Computed values

According to r2SCAN+rVV10 on rescaled rev-vdW-DF2 geometries, an interstitial hydrogen impurity just beneath the (111) face of palladium (H coverage 15.1 atoms/nm² (9 per cell), most weakly bound atom at its most stable site 2.15–4.3 Å below the surface, the rest staying adsorbed) (remark: the same calculation in rev-vdW-DF2 missed its lab check on pure metals) has a relative energy (on-surface hydrogen taken as zero) of 0.41 eV.
At the rev-vdW-DF2 level, an interstitial hydrogen impurity just beneath the (111) face of molybdenum (1.9 × 10¹⁴ H atoms/cm², most stable position in the 2.15–4.3 Å depth range) (remark: this method missed its lab check on pure metals) shows a relative energy (on-surface hydrogen taken as zero) of 1.08 eV.
At the r2SCAN+rVV10 on rescaled rev-vdW-DF2 geometries level, subsurface hydrogen occupying an interstitial position in Si-terminated Mo₃Si(110) (least strongly bound atom of the H adlayer (10.3 nm⁻², 7 per cell), lowest-energy site at a depth of up to 2.15 Å, other adatoms remaining on the surface) (remark: the same calculation in rev-vdW-DF2 missed its lab check on pure metals) shows a relative energy (on-surface hydrogen taken as zero) of 0.69 eV.
At the RPBE on rescaled rev-vdW-DF2 geometries level, subsurface interstitial H under the ferromagnetic Co(0001) surface (the most weakly bound atom of an adsorbed layer of 10.5 H atoms/nm² (5 per cell), with the others left on the surface, most stable site up to 2.15 Å deep) (remark: the same calculation in rev-vdW-DF2 missed its lab check on pure metals) shows a relative energy (on-surface hydrogen taken as zero) of 0.58 eV.